Simulation summary

Mn$_{4}$VFeGe$_{2}$N$_{2}$ in I422, no. 97 was studied in BEEF-vdW (remark: doubtful), where its total magnetic moment per atom equals 0.9 μB/atom.
Within r²SCAN, ScInMnSe$_{3}$ in Cmcm, no. 63 (remark: not the ground state) is found to have a total magnetic moment per atom of 0.8 μB/atom.
the Li2RuSnO6 (100) surface in Pnn2, No. 34 (slab thickness = 7.4 Å) was studied in r²SCAN, where its total magnetic moment per atom equals 0.1 μB/atom.
Within GGA-PBEsol, FePt$_{2}$(10-10) surface in P-62m, no. 189 (t$_{film}$ = 12.7 Å) is found to have a total magnetic moment per atom of 1.3 μB/atom.
Cs$_{2}$MnCl$_{6}$(110) surface in Fm-3m, no. 225 (t$_{film}$ = 3.6 Å) was studied in GGA-PBEsol, where its total magnetic moment per atom equals 0.3 μB/atom.
NiGeO$_{3}$ in R-3, no. 148 was studied in GGA-PBEsol, where its total magnetic moment per atom equals 0.4 μB/atom.
Within HSE, post-perovskite NaCoF$_{3}$(110) surface (t$_{film}$ = 5.7 Å) is found to have a total magnetic moment per atom of 0.6 μB/atom.
SrNiTeO$_{6}$(11-20) surface in P312, no. 149 (t$_{film}$ = 5.0 Å) was studied in HSE, where its total magnetic moment per atom equals 0.2 μB/atom.
Within r²SCAN, the (110) Cs2RuCl6 surface in Fm-3m, no. 225 (slab thickness = 14.3 Å) is found to have a total magnetic moment per atom of 0.2 μB/atom.
NaMnSi$_{2}$O$_{6}$ in C2/c, no. 15 was studied in r2SCAN+rVV10, where its total magnetic moment per atom equals 0.4 μB/atom.
Within r²SCAN, GdCoPb2Si in Fmm2 is found to have a total magnetic moment per atom of 1.4 μB/atom.
Fe$_{5}$Co in P2/m, no. 10 was studied in HSE12s (remark: doubtful: the cell isn't fully relaxed), where its total magnetic moment per atom equals 2.9 μB/atom.
U2SbAsSe2 in P21/m was studied in DFT-LDA, where its total magnetic moment per atom equals 0.8 μB/atom.
Within HSE, Pr$_{2}$O$_{2}$Te(100) surface in I4/mmm, no. 139 (t$_{film}$ = 4.0 Å) is found to have a total magnetic moment per atom of 0.8 μB/atom.
Ti$_{2}$CrIr in Fm-3m, no. 225 was studied in DFT-LDA, where its total magnetic moment per atom equals 0.2 μB/atom.
Within PBEsol+SOC, FeCo$_{5}$(110) surface in P4/mmm, no. 123 (t$_{film}$ = 3.5 Å) is found to have a total magnetic moment per atom of 2.0 μB/atom.